Simulation summary

At the DD-PBE0 level, a substitutional fluorine impurity (F_O) in amorphous InGaZnO4 prepared by melt quenching at 270 K/ps (nearest neighbors of the original O atom: Ga (1.83 Å), Zn (2.02 Å), In (2.14 Å), In (2.21 Å)) (remark: a learned potential made the glass; not checked against measurements; one site in one model) shows a Fermi level, counted upwards from the conduction band minimum, at which the ion takes two electrons and parts into a neutral O vacancy and a distant ion (charge +1) of -0.18 eV.
At the HISS level, fluorine substituting for oxygen in amorphous indium zinc oxide with In:Zn = 1:3 (averaged over sites) (remark: a learned potential made the glass; not checked against measurements; the sites that gave a value needn't be typical; some of the neutral vacancies are shallow in r2SCAN, and may ionise in a larger cell) shows a Fermi level, counted upwards from the conduction band minimum, at which the ion takes two electrons and parts into a neutral O vacancy and a distant ion (charge +1) of 0.61 eV.
At the HSE06 level, F_O in amorphous In-Ga-Zn-O (In:Ga:Zn = 4:2:3) (O site originally coordinated by two Ga at 1.89 and 1.92 Å and two In at 2.29 and 2.30 Å) (remark: a learned potential made the glass; not checked against measurements; one site in one model) shows a Fermi level, counted upwards from the conduction band minimum, at which the ion takes two electrons and parts into a neutral O vacancy and a distant ion (charge +1) of 0.93 eV.
At the DD-PBE0 level, fluorine substituting for oxygen in amorphous indium zinc oxide with In:Zn = 1:2 (site: O, original bonds: O–Zn 1.86 Å, O–Zn 1.90 Å, O–Zn 1.90 Å) (remark: a learned potential made the glass; not checked against measurements; one site in one model) shows a Fermi level, counted upwards from the conduction band minimum, at which the ion takes two electrons and parts into a neutral O vacancy and a distant ion (charge +1) of 0.15 eV.